First-principles data

| compound | space group | system | method | remark | average DOS within approximately ±0.4 eV of the Fermi level [states/eV per atom] |
|---|---|---|---|---|---|
| Ag₂Cu₃ | P4/nmm | Mg(Ag) (13-fold site), 1 in 16 | r2SCAN+rVV10 | - | 0.283 |
| S₆Se₂VW₃ | Imm2 | As(S) (next to 3 W), 1 in 12 | LDA | - | 0.473 |
| NbVW₂ | F4̄3m | - | HSE06 | - | 0.748 |
| HfPRh | P31m | - | WC | - | 0.467 |
| AlB2-type VB2 | P6/mmm | Ta substituting for V, 1 in 8 | r2SCAN+SOC | - | 0.378 |
| IrRu | I4₁/amd | Ni(Ir), 1 in 16 | BEEF-vdW | - | 1.078 |
| Pt2Al3 | P-3m1 | Bi substituting for Pt, 1 in 12 | HISS+SOC | - | 0.175 |
| NiPdAl2Pb2 | P-4m2 | - | vdW-DF3-opt2 | - | 0.344 |
| C₃Hf₂NTa₂ | Pmmm | - | vdW-DF-cx | - | 0.227 |
| Al₂Mo₅Ru | P4̄m2 | Ge(Al), 1 in 8 | r²SCAN | - | 0.546 |
| Al₃Ca₃Ge₂Pd | P31m | Ga(Ge), 1 in 6 | SG4 | - | 0.409 |
| Nb₂SnTi | P4₂/mmc | neutral V(Sn), 32-atom cell | HSE06 | doubtful: the average over energy may be far from the value at the Fermi level itself, and can even change the other way | 0.941 |
| S₇SeTa₂W₂ | Cm | As(S) (site 7 of 7), 1 in 21 | r²SCAN | - | 0.319 |
| Zr6In2N | Fm-3m | O substituting for N, 1 in 4 | r²SCAN | - | 0.899 |
| TiNbV4 | F-43m | W substituting for Nb, 1 in 4 | PBEsol | - | 1.496 |
| AlGa₃In₄Se₈ | P4̄2m | Cd(In), 1 in 8 | r²SCAN | - | 0.099 |